Simulation summary

crystal & symmetry & theory & result \\
\hline
Ca2Pd3ZnGa4 & P-4m2 & r2SCAN & imaginary dielectric function ε$_{2}$ (interband only) at 3 eV 4.6; imaginary dielectric function ε$_{2}$ (interband only) at 5 eV 5.8 \\
tetragonal Sc$_{3}$Ir$_{5}$B$_{2}$ & P4/mbm & r2SCAN & imaginary dielectric function ε$_{2}$ (interband only) at 3 eV 14; imaginary dielectric function ε$_{2}$ (interband only) at 5 eV 14 \\
orthorhombic Rh$_{3}$Si & Pnma & r2SCAN & imaginary dielectric function ε$_{2}$ (interband only) at 0.5 eV 98; imaginary dielectric function ε$_{2}$ (interband only) at 0.75 eV 80; imaginary dielectric function ε$_{2}$ (interband only) at 1 eV 70; imaginary dielectric function ε$_{2}$ (interband only) at 1.25 eV 51; imaginary dielectric function ε$_{2}$ (interband only) at 1.5 eV 35; imaginary dielectric function ε$_{2}$ (interband only) at 2 eV 28 \\
monoclinic Y$_{4}$PdTeSe$_{2}$ & P2/m & r2SCAN+rVV10 & imaginary dielectric function ε$_{2}$ (interband only) at 3 eV 5.1; imaginary dielectric function ε$_{2}$ (interband only) at 5 eV 7.8 \\
tetragonal La$_{2}$Rh$_{3}$GaGe$_{4}$ & P-4m2 & r2SCAN & imaginary dielectric function ε$_{2}$ (interband only) at 3 eV 11; imaginary dielectric function ε$_{2}$ (interband only) at 5 eV 8.3 \\
trigonal BaMgCu$_{2}$Si$_{2}$ & P-3m1 & r2SCAN & imaginary dielectric function ε$_{2}$ (interband only) at 0.5 eV 40; imaginary dielectric function ε$_{2}$ (interband only) at 0.75 eV 12; imaginary dielectric function ε$_{2}$ (interband only) at 1 eV 12; imaginary dielectric function ε$_{2}$ (interband only) at 1.25 eV 12; imaginary dielectric function ε$_{2}$ (interband only) at 1.5 eV 9.2; imaginary dielectric function ε$_{2}$ (interband only) at 2 eV 8.7 \\
tetragonal CoGaSn$_{2}$Te & P4/mmm & r2SCAN & imaginary dielectric function ε$_{2}$ (interband only) at 3 eV 27; imaginary dielectric function ε$_{2}$ (interband only) at 5 eV 6.4 \\
orthorhombic AgAu$_{5}$Ga$_{2}$ & Immm & r2SCAN & imaginary dielectric function ε$_{2}$ (interband only) at 0.5 eV 68; imaginary dielectric function ε$_{2}$ (interband only) at 0.75 eV 44; imaginary dielectric function ε$_{2}$ (interband only) at 1 eV 32; imaginary dielectric function ε$_{2}$ (interband only) at 1.25 eV 28; imaginary dielectric function ε$_{2}$ (interband only) at 1.5 eV 23; imaginary dielectric function ε$_{2}$ (interband only) at 2 eV 12 \\
tetragonal FePtP & P4/nmm & r2SCAN & imaginary dielectric function ε$_{2}$ (interband only) at 0.5 eV 44; imaginary dielectric function ε$_{2}$ (interband only) at 0.75 eV 37; imaginary dielectric function ε$_{2}$ (interband only) at 1 eV 33; imaginary dielectric function ε$_{2}$ (interband only) at 1.25 eV 25; imaginary dielectric function ε$_{2}$ (interband only) at 1.5 eV 20; imaginary dielectric function ε$_{2}$ (interband only) at 2 eV 17 \\
La2YIr9 & R-3m & r2SCAN & imaginary dielectric function ε$_{2}$ (interband only) at 3 eV 18; imaginary dielectric function ε$_{2}$ (interband only) at 5 eV 9.6 \\
GeTaS2 & P63/mmc & r2SCAN & imaginary dielectric function ε$_{2}$ (interband only) at 0.5 eV 55; imaginary dielectric function ε$_{2}$ (interband only) at 0.75 eV 11; imaginary dielectric function ε$_{2}$ (interband only) at 1 eV 8.7; imaginary dielectric function ε$_{2}$ (interband only) at 1.25 eV 10; imaginary dielectric function ε$_{2}$ (interband only) at 1.5 eV 7.3; imaginary dielectric function ε$_{2}$ (interband only) at 2 eV 14 \\
NbFe3B2 & Cmmm & r2SCAN & imaginary dielectric function ε$_{2}$ (interband only) at 0.5 eV 72; imaginary dielectric function ε$_{2}$ (interband only) at 0.75 eV 61; imaginary dielectric function ε$_{2}$ (interband only) at 1 eV 41; imaginary dielectric function ε$_{2}$ (interband only) at 1.25 eV 32; imaginary dielectric function ε$_{2}$ (interband only) at 1.5 eV 26; imaginary dielectric function ε$_{2}$ (interband only) at 2 eV 22 \\
PdAuZn & Cm & r2SCAN & imaginary dielectric function ε$_{2}$ (interband only) at 3 eV 9.8; imaginary dielectric function ε$_{2}$ (interband only) at 5 eV 5.3 \\
monoclinic Ac$_{2}$C$_{2}$I & C2/c & r2SCAN+rVV10 & imaginary dielectric function ε$_{2}$ (interband only) at 0.5 eV 5.0; imaginary dielectric function ε$_{2}$ (interband only) at 0.75 eV 3.1; imaginary dielectric function ε$_{2}$ (interband only) at 1 eV 4.8; imaginary dielectric function ε$_{2}$ (interband only) at 1.25 eV 12; imaginary dielectric function ε$_{2}$ (interband only) at 1.5 eV 11; imaginary dielectric function ε$_{2}$ (interband only) at 2 eV 8.9 \\
rhombohedral Sc$_{2}$Pt$_{3}$Al & R-3m & r2SCAN & imaginary dielectric function ε$_{2}$ (interband only) at 0.5 eV 33; imaginary dielectric function ε$_{2}$ (interband only) at 0.75 eV 37; imaginary dielectric function ε$_{2}$ (interband only) at 1 eV 36; imaginary dielectric function ε$_{2}$ (interband only) at 1.25 eV 30; imaginary dielectric function ε$_{2}$ (interband only) at 1.5 eV 20; imaginary dielectric function ε$_{2}$ (interband only) at 2 eV 15 \\
monoclinic Ca$_{5}$MgCu$_{4}$ & C2/m & r2SCAN & imaginary dielectric function ε$_{2}$ (interband only) at 3 eV 3.2; imaginary dielectric function ε$_{2}$ (interband only) at 5 eV 2.9 \\